Computed values

Task: estimate the r2SCAN with spin–orbit coupling result for conduction electrons in AgAlTeSe (Cc, monoclinic).
Answer: (S²σ/τ)_max at T = 300 K 1.5 ×10¹⁰ W/(m K² s), (S²σ/τ)_max at T = 600 K 4.2 ×10¹⁰ W/(m K² s) and (S²σ/τ)_max at T = 900 K 7.7 ×10¹⁰ W/(m K² s)

Task: estimate the r2SCAN+U result for Sr2Mn2SnO8 (C2/m, monoclinic).
Answer: Sr-projected mean phonon frequency 153 cm^-1, Mn-projected mean phonon frequency 329 cm^-1, Sn-projected mean phonon frequency 208 cm^-1 and O-projected mean phonon frequency 442 cm^-1

Q: What does r2SCAN+rVV10 give for C8H8Cl2CoN4 (I4122, tetragonal)?
A: The Co-projected mean phonon frequency is 187 cm^-1, the C-projected mean phonon frequency is 861 cm^-1, the N-projected mean phonon frequency is 728 cm^-1, the H-projected mean phonon frequency is 1681 cm^-1 and the Cl-projected mean phonon frequency is 149 cm^-1.

Task: estimate the HSE06 hybrid DFT result for Mg5TeSe4 (I-4m2, tetragonal).
Answer: optical dielectric constant 4.42, real part of the refractive index 2.10, refractive index anisotropy (Δn) 0.000, sub-gap reflectivity R 0.126 and electronic polarisability 34.8 Å³ per formula unit

Q: What does r2SCAN meta-GGA give for BaTaVO6 (P3)?
A: The square of the largest thickness-shear coupling factor k is 2.8 %, the maximum e_31,f of a clamped film is 0.73 C/m2 and the highest piezoelectric harvester figure of merit is 2.5 GPa.

Q: What does HSE06 with spin–orbit coupling give for p-type conduction in ordered Mg0.25Zn0.75S (Pm, monoclinic)?
A: The 300 K Seebeck coefficient when doped to 1e+18 carriers per cubic centimeter is 564 μV/K, the 300 K Seebeck coefficient when doped to 1e+19 carriers per cubic centimeter is 369 μV/K, the 300 K Seebeck coefficient when doped to 1e+20 carriers per cubic centimeter is 191 μV/K and the 300 K Seebeck coefficient when doped to 1e+21 carriers per cubic centimeter is 73 μV/K.

Task: estimate the r2SCAN+rVV10 result for NaClO2·3H2O (P-1, triclinic) (remark: without LO-TO splitting).
Answer: maximum zone-center phonon frequency (no LO-TO splitting) 3617 cm^-1

Q: What does r2SCAN+rVV10 give for Cd3ZnTe4 (I-42m)?
A: The 1D u_rms(Cd) at 0 K is 0.048 Å, the 1D u_rms(Zn) at 0 K is 0.052 Å and the 1D u_rms(Te) at 0 K is 0.042 Å.

Task: estimate the r2SCAN meta-GGA result for BaAlSi4O3N5 (Cmc21, orthorhombic).
Answer: average second-order on-site IFC of Ba atoms 68 N/m, average second-order on-site IFC of Al atoms 445 N/m, average second-order on-site IFC of Si atoms 621 N/m, average second-order on-site IFC of O atoms 319 N/m and average second-order on-site IFC of N atoms 435 N/m

Q: What does r2SCAN meta-GGA give for LaRu2Al2B (P4/mmm, tetragonal)?
A: The square root of the c-axis mean-square displacement (MSD) of La at 298 K is 0.075 Å, the root-mean-square displacement of lanthanum perpendicular to the c axis at 298 K is 0.075 Å, the square root of the c-axis mean-square displacement (MSD) of Ru at 298 K is 0.071 Å, the root-mean-square displacement of ruthenium perpendicular to the c axis at 298 K is 0.052 Å, the square root of the c-axis mean-square displacement (MSD) of Al at 298 K is 0.070 Å and the root-mean-square displacement of aluminum perpendicular to the c axis at 298 K is 0.074 Å.

Task: estimate the r2SCAN+rVV10 result for graphite (C) (P63/mmc, hexagonal) (at 600 kelvin).
Answer: percentage ratio of third-order to harmonic forces under classical thermal sampling 11, 100 × τ_4ph⁻¹/τ_total⁻¹ for heat-carrying modes 7 and percentage contribution of tunneling to thermal conductivity 0.00

Task: estimate the r2SCAN+U result for Ba3Mn2ZrO9 (P63/mmc, hexagonal) (at 300 kelvin).
Answer: κ_L along a 5.8 W/m-K, b-direction phonon thermal conductivity k_ph 5.8 W/m-K and lattice thermal conductivity along the c axis 5.9 W/m-K

Q: What does r2SCAN+U give for farringtonite-type Co3(PO4)2?
A: The highest phonon frequency ω_max is 1159 cm^-1, the highest LO phonon frequency at Γ is 1154 cm^-1, the phonon band center is 463 cm^-1, the Θ_D from the first moment of the phonon DOS is 887 K, the width of the largest phonon bandgap is 305 cm^-1 and the zero-point vibrational energy is 86.0 meV atom⁻¹.

Q: What does r2SCAN meta-GGA give for the XPS P 2p signal of YPS4 (I41/acd, tetragonal) (reference: CoP, in space group 62)?
A: The binding energy E_B (E_VBM = 0) is 130.73 eV, the shift in binding energy is 1.23 eV, the initial-state component of the XPS chemical shift is 0.05 eV and the final-state screening contribution to the chemical shift is 1.17 eV.

Task: estimate the r2SCAN with spin–orbit coupling result for conduction electrons in YAlS3 (Pnma, orthorhombic).
Answer: highest power factor normalised by the relaxation time at 300 K with a Seebeck coefficient of magnitude no less than 100 microvolts per K 19 ×10¹⁰ W/(m K² s)

Q: What does r2SCAN with spin–orbit coupling give for holes in Mg2Al2S5 (P-3m1)?
A: The 900 K Seebeck coefficient when doped to 1e+18 carriers per cubic centimeter is 739 μV/K, the 900 K Seebeck coefficient when doped to 1e+19 carriers per cubic centimeter is 541 μV/K, the 900 K Seebeck coefficient when doped to 1e+20 carriers per cubic centimeter is 343 μV/K and the 900 K Seebeck coefficient when doped to 1e+21 carriers per cubic centimeter is 149 μV/K.

Task: estimate the r2SCAN meta-GGA result for Au3SbS3 (R3c, rhombohedral).
Answer: highest phonon frequency ω_max 358 cm^-1, phonon band center 167 cm^-1, Θ_D from the first moment of the phonon DOS 320 K, width of the largest phonon bandgap 114 cm^-1, zero-point vibrational energy 31.0 meV atom⁻¹ and isochoric specific heat capacity (298 K) 0.200 kJ/(kg K)

Q: What does r2SCAN with spin–orbit coupling give for ZnGa2Te3Se (P1, triclinic)?
A: The n_i(600 K) is 1.7e+14 per cm³ and the n_i(900 K) is 2e+16 per cm³.

Q: What does r2SCAN meta-GGA give for ordered RuSb0.5As1.5 (Pm, monoclinic) (remark: signs depend on the cell's orientation)?
A: The linear electro-optic coefficient r11 is -1.20 pm/V, the linear electro-optic coefficient r23 is -0.62 pm/V, the linear electro-optic coefficient r13 is -0.52 pm/V, the linear electro-optic coefficient r53 is 0.38 pm/V, the linear electro-optic coefficient r33 is -0.36 pm/V and the linear electro-optic coefficient r51 is -0.34 pm/V.

Task: estimate the r2SCAN+rVV10 and r2SCAN result for C2H6N4O4PRb (Fdd2).
Answer: vibrational frequency with the highest IR intensity 3298 cm^-1, highest infrared intensity among the vibrational modes 1903 km/mol, total intensity of the IR-active modes 13141 km/mol and largest ω_LO among the polar modes 3564 cm^-1

Q: What does r2SCAN meta-GGA give for LaIn3 (Pm-3m, cubic)?
A: The 1D u_rms(La) at 0 K is 0.035 Å and the 1D u_rms(In) at 0 K is 0.045 Å.

Q: What does r2SCAN+U give for inverse spinel NiMn2O4 (Imma, orthorhombic) (at 300 kelvin)?
A: The phonon frequency at 50% of cumulative κ_lat (grain size 100 nm) is 104 cm^-1 and the phonon frequency at 90% of cumulative κ_lat (grain size 100 nm) is 307 cm^-1.

Q: What does r2SCAN meta-GGA give for V2CAs (P63/mmc)?
A: The phonon cutoff energy is 80 meV.

Task: estimate the r2SCAN+U result for Ni2Co(PO4)2 (P21) (at 600 K).
Answer: phonon frequency at 50% of cumulative κ_lat (grain size 100 nm) 76 cm^-1 and phonon frequency at 90% of cumulative κ_lat (grain size 100 nm) 176 cm^-1